Computed values

Within r²SCAN, YZnSn2 (space group P4/nmm) (r2SCAN structure) is found to have a ρλ along the a axis at constant λ of 13.0 ×10⁻¹⁶ Ω m², a ρ₀λ product along c (constant mean free path approximation) of 23.6 ×10⁻¹⁶ Ω m² and a resistivity × mean free path (constant MFP, based on direction-averaged conductivity) of 15.3 ×10⁻¹⁶ Ω m².

Within HSE06, Heusler Ni2NbAl (remark: not checked against measurements; the lattice has imaginary phonons at 295 K in one or more functionals) is found to have a specific Sharvin conductance, (001) plane of 0.515 ×10¹⁵ S/m², a specific Sharvin conductance, (110) plane of 0.546 ×10¹⁵ S/m², a specific Sharvin conductance, (111) plane of 0.569 ×10¹⁵ S/m² and a direction-averaged specific Sharvin conductance of 0.547 ×10¹⁵ S/m².

the Σ3 (110) twist grain boundary in bcc Ta was studied in LAK + Landauer transport (remark: the same calculation in r2SCAN missed its lab check), where its resistance-area product equals 0.537 fΩ m², its R̄ equals 46.6 % and its Landauer conductance per unit area equals 0.8683 ×10¹⁵ S/m².

Within LDA, wurtzite ZnO (stress-free, single domain) is found to have a stiffness tensor element c11 of 221 GPa, a stiffness tensor element c12 of 139 GPa, a stiffness tensor element c13 of 124 GPa, a stiffness tensor element c33 of 239 GPa and a stiffness tensor element c44 of 38 GPa.

one Ti atom on free-standing monolayer InSe with one Se vacancy in the upper face was studied in HSE06+rVV10 on r2SCAN+rVV10 geometries (remark: not checked against measurements; leaving the opening costs more; a lower state that displaces an atom of the sheet isn't counted), where its cross-layer diffusion barrier from the global-minimum site equals 1.26 eV.

Within r2SCAN+rVV10, TiO2:N,H (rutile, 1 N_O + 1 H_i in 8 f.u.) (lowest arrangement found, stress-free, space group Cm) (remark: not checked against measurements) is found to have a computed E_g of 2.46 eV.

Within r²SCAN, an O atom (bonded to 2 Ga and 1 Zn; 3.03 Å from the defect) at an O vacancy holding one H (charge +1; as H on metal; the missing O was bonded to 1 Ga and 3 Zn; nearest metals Zn at 1.8 Å, Zn at 1.9 Å, Zn at 2.6 Å, Ga at 3.0 Å and In at 3.4 Å) in a-InGaZnO4 (remark: such values missed their lab check; a learned potential made the glass; the sign means little, as η is near 1) is found to have an oxygen-17 quadrupolar coupling C_Q of 4.47 MHz and a quadrupolar asymmetry of 0.97.

As on O's site in β-Ga2O3 (space group C2/m) (on the 4i site with 3 Ga neighbours at a mean 1.87 Å) was studied in DD-RSH-CAM (remark: the host's gap may be too wide; this method missed its lab check), where its (+1/-1) transition level above the valence band equals 4.82 eV and its (+1/-1) transition level below the conduction band equals 0.93 eV.

Within scalar-relativistic MP2, an isolated pair of neutral S and Zr atoms (lowest electronic state found, spin-unrestricted) (remark: unlike r2SCAN's) is found to have a net number of unpaired electrons at 1.3 Å of 2, a net number of unpaired electrons at 1.4 Å of 0.00, a net number of unpaired electrons at 1.5 Å of 0.00, a net number of unpaired electrons at 1.6 Å of 0.00, a net number of unpaired electrons at 1.8 Å of 0.00 and a net number of unpaired electrons at 2 Å of 0.00.

Within r²SCAN, H interstitial near the amorphous SiO2/amorphous InGaZnO4 interface (6.0 Å into the amorphous SiO2 from interface 2, bonded to 1 O at charge +1, bonded to 1 Si at charge -1) (remark: one site in one model; shallow levels aren't counted; its depth differs with its charge) is found to have an only stable charge state within the gap of amorphous InGaZnO4 of 1 e.

An ordered monolayer of the amine C18H39N (R-NH2 → RNH2*, R = octadecyl) on unmodified tungsten (110) (4.72 molecules per nm², 1 per cell) was studied in BEEF-vdW on rev-vdW-DF2 geometries (remark: not checked against measurements), where its grafting energy per molecule from the vapour onto the ungrafted surface (favourable when negative) equals -2.06 eV and its work function of the bare surface equals 5.07 eV.

the intermediate in the aqueous cleavage of the Si-H bond of Si(SiH3)2(OH)-H (a cluster model of silicon) by HF2⁻ (3 further explicit waters, etchant at 1 mol/L, associative path; at this point: adduct) was studied in ωB97M-V/SMD//B3LYP-D4, where its Wiberg bond order (WBO) of the silicon–hydrogen bond to the leaving group equals 0.91, its intrinsic atomic orbital (IAO) charge on the Si center equals 0.73 e, its IAO partial charge of the leaving hydrogen atom equals -0.17 e and its Si–F Wiberg index for the newly created bond equals 0.33.

Within PBE0-D3(BJ), gaseous TeClI is found to have a dipole moment of 1.42 D, a HOMO eigenvalue of -6.49 eV, a computed HOMO/LUMO gap, ΔE_H-L of 3.52 eV, a ZPE of 4.1 kJ/mol, a S° at T = 298 K of 328 J/(mol K) and a harmonic frequency of the mode with the highest IR intensity of 374 cm-1.

aqueous Ti-O scission with H2O2 as the etching species (no O-O cleavage, Ti(OH)2F-OTi(OH)3 cluster for TiO2) (3 further explicit waters, etchant at 1 mol/L, a path on which the metal first binds the new group) was studied in ωB97M-V/SMD//B3LYP-D4 (remark: this method missed its lab check; includes the metal's uptake of water; the metal may hold too few waters; forms with a further bridge, which can be much lower, were left out), where its electronic energy of the reactant complex relative to the isolated reactants equals -65.2 kJ/mol, its electronic energy change from the separated reactants to the first transition state (forming the Ti-O bond) equals -51.1 kJ/mol, its ΔE_elec of Int1 (incoming non-aqua ligand coordinated to the metal, bond not yet cleaved) relative to infinitely separated reactants equals -71.4 kJ/mol, its second-step (H transfer) transition-state electronic energy relative to the reactants at infinite separation equals -53.3 kJ/mol, its electronic energy of the second intermediate (bond intact, new non-water ligand on the metal) relative to separated reactants equals -73.4 kJ/mol and its electronic energy of the third transition state relative to the separated reactants (Ti-O forms and 2 H transfers) equals -80.8 kJ/mol.

Within RPBE//rev-vdW-DF2, Mo(PhEt) adsorbed on Mo(110) (PhEt: ethylbenzene) (remark: the same calculation in rev-vdW-DF2 missed its lab check) is found to have a formation energy relative to Mo(s), CH4(g) and H2(g) of 8.78 eV.

Within PBEsol, interstitial Si in hexagonal La2O3 (space group P-3m1) (in the lowest form on its migration path) (remark: a rival form or path lies close; not checked against measurements) is found to have a lowest principal value of the force dipole tensor at defect charge q = 0 (positive when it dilates the crystal) of 15.0 eV, a second-largest principal component of the elastic dipole tensor for charge state 0 (positive if the defect expands the lattice) of 18.2 eV and a largest eigenvalue of the defect force-dipole tensor at charge 0 (positive when the defect expands the lattice) of 24.7 eV.

An oxygen self-interstitial (O_i) in alpha-Al2O3 (charge +1, C1 symmetry) was studied in HSE06 at r2SCAN's lattice, where its bond length r(O–O) in the defect center equals 1.321 Å.

Within rev-vdW-DF2, the reaction 1/2 [CoCl2]2(g) + 2 AlI3(g) → Co(s) + 2 AlClI2(g) + I2(g) (remark: this method missed its lab check, putting depositions too far uphill) is found to have a reaction energy from total electronic energies of -0.87 eV, a ΔG_rxn (200 °C, each gas at 1 bar) of -1.09 eV, a ΔG_rxn (300 °C, each gas at 1 bar) of -1.12 eV and a ΔG_rxn (400 °C, each gas at 1 bar) of -1.17 eV.

Within RPBE, an isolated Ru adatom on Ru(0001) with 0.25 ML of Pb substituted into the surface layer (remark: not checked against measurements; the adatom is metastable, as it's lower once it enters or rearranges the surface; the added element's arrangement is assumed) is found to have a lowest hopping diffusion barrier of 1.139 eV and a barrier for replacement of a surface-layer atom by the adatom (exchange process) of 1.289 eV.

loss of one Cl atom from adsorbed SiClI to the surface, forming SiI* and Cl*, on Si-terminated NbSi2(10-12) was studied in harmonic transition-state theory on RPBE//rev-vdW-DF2, where its lg(k_fwd/s⁻¹) at 200 °C equals 8.3, its lg(k_fwd/s⁻¹) at 300 °C equals 9.0 and its lg(k_fwd/s⁻¹) at 400 °C equals 9.5.

a single lutetium atom adsorbed on the Al-terminated (111) facet of Al2Lu in the C15 phase (ideal cut, lowest-energy termination) was studied in RPBE + transition-state theory with r2SCAN vibrations (remark: the same calculation in r2SCAN missed its lab check on pure metals' adatoms), where its log₁₀(D_d / cm² s⁻¹) at 300 °C equals -15.3, its log₁₀ δD (surface mass transport, cm³/s, 100 °C, stoichiometric) equals -36.6, its log₁₀ δD (surface mass transport, cm³/s, 300 °C, stoichiometric) equals -27.2 and its log₁₀ δD (surface mass transport, cm³/s, 400 °C, stoichiometric) equals -24.6.

Within r²SCAN, vacancy-trapped hydrogen in cubic Pd (space group Fm-3m) (H next to 3 Pd) (remark: run without spin, though r2SCAN would give the crystal moments) is found to have a d_min(H-Pd) of 1.78 Å and a H–vacancy distance (vacancy on the nearest ideal Pd site) of 1.47 Å.

Within r2SCAN on HSE06 geometries, the vacancy–hydrogen complex (V_Si–H_i) in Si-I (charge 0, spin 1/2, about Cs symmetry, nucleus: Si with 4 Si at 2.35 to 2.36 Å, 3.81 Å from the atom with the most spin, mean of 2 alike) (remark: the isotropic part lacks core polarization) is found to have a ²⁹Si Fermi contact term of -32.1 MHz and an axial spin-dipolar term b of the ²⁹Si A-tensor (A∥ = a_iso + 2b) of -4.87 MHz.

Within LC-ωPBE + transition-state theory with a kT/h prefactor, a dangling bond of N3≡Si• type near the Si3N4 interface with both polar faces of Al0.25Ga0.75N (5.1 Å into the amorphous Si3N4 from interface 2, the N face, (000-1), of Al0.25Ga0.75N against Si3N4, total charge 0, reaction: Si• + HF → Si-F + H) (remark: one path at one site in one model; a higher saddle may be missing; more than one step, with one saddle converged; not checked against measurements) is found to have a decadic logarithm of the ZPVE-corrected rate constant of the reverse reaction in s⁻¹ at 125 °C of 1.8 and a decadic logarithm of the ZPVE-corrected rate constant of the reverse reaction in s⁻¹ at 400 °C of 6.6.

gaseous PbH (name: lead monohydride) was studied in CCSD(T)//ωB97X-D3(BJ) (remark: not checked against measurements), where its vertical ionisation energy (VIE) equals 7.25 eV, its adiabatic ionisation energy equals 7.25 eV, its electron affinity (vertical) equals 0.86 eV, its adiabatic electron affinity equals 0.88 eV and its VDE (anion) equals 0.87 eV.

Within PBEsol, rutile TiO2 with 1 Ti replaced by Be and 1 by W in a supercell of 8 formula units (lowest arrangement found, stress-free, space group P1, the ideal rutile cell's axes a ≤ b) (remark: not checked against measurements; the rutile cell is partly reconstructed) is found to have a unit-cell edge length a of 4.603 Å, a cell parameter along the b axis of 4.689 Å, a cell parameter along the c axis of 2.922 Å, a unit-cell volume per formula unit (V/Z) of 31.54 Å3 and a largest absolute difference between a cell angle and 90° of 0.6 deg.

A surface Al atom (bonded to 3 N, and to F of the adsorbate; 1.9 Å below the adsorbate-free surface's top heavy atom) beside reacted XeF2 (split into Xe (with no bond to the surface), F (with no bond to the surface) and F (on Al)) on AlN(0001) with 0.75 ML NH2 and 0.25 ML NH3 together capping every top Al atom (coverage 1.00 per nm²) was studied in r2SCAN ΔSCF on r2SCAN+rVV10 geometries (remark: its lab check passed, but had no case like this; the slab has an unscreened polarization field; the slab's own field lowers the top's lines by roughly 0.55 eV against the substrate's; its calibration, in a metal, may not carry over; other products may be lower), where its Al 2p3/2 binding energy (referenced to the vacuum level of the adsorbate-free surface, calibrated to one measured line) equals 77.36 eV.

substitutional W at a site 5.4 Å below the Cu(100) surface was studied in rev-vdW-DF2, where its height h of W above the top atoms of the bare surface equals -5.31 Å, its off-centre displacement of the tungsten atom equals 0.04 Å, its nearest-neighbor W–Cu distance equals 2.57 Å, its atoms-in-molecules (AIM) charge of tungsten equals 0.50 e and its largest atomic displacement in the host lattice equals 0.12 Å.

Vanadium at the indium position in bixbyite In2O3 (C2-symmetric In site, charge +2) was studied in r²SCAN, where its on-site IFC of V (softest axis) equals 25.2 eV/Å², its middle eigenvalue of the on-site force-constant matrix of V equals 28.8 eV/Å² and its on-site force constant of V along the stiffest direction equals 32.5 eV/Å².

An O atom (bonded to 1 In and 2 Ga; 3.50 Å from the defect) at an O vacancy holding one H (charge -1; as H on metal; the missing O was bonded to 2 In and 1 Ga; nearest metals Ga at 1.8 Å, In at 2.2 Å, In at 2.2 Å, Ga at 3.4 Å and In at 3.5 Å) in amorphous In-Ga-Zn oxide (In:Ga:Zn = 2:3:1) was studied in LAK on r2SCAN geometries (remark: such values missed their lab check; a learned potential made the glass; it may ionize in a larger cell; metals trap two of the electrons, and in HSE06 such forms are almost never as stable as charge +1; includes a lasting rearrangement of the glass), where its oxygen-17 quadrupolar coupling C_Q equals 5.37 MHz.

gaseous pyrrolidine was studied in r2SCAN-D4//ωB97X-D3(BJ), where its adiabatic ionisation energy equals 7.60 eV.

polar orthorhombic Hf0.5Zr0.5O2 (space group 29) with cation-site Ca at 6.25% and compensating O vacancies on 3.12% of the O sublattice ((111) film at 0% biaxial strain, one quasi-random Hf15Zr15Ca2O62 cell) was studied in r2SCAN+rVV10 (remark: not checked against measurements), where its unit-cell edge length a equals 5.252 Å, its unit-cell edge b equals 5.048 Å and its unit-cell edge c equals 5.107 Å.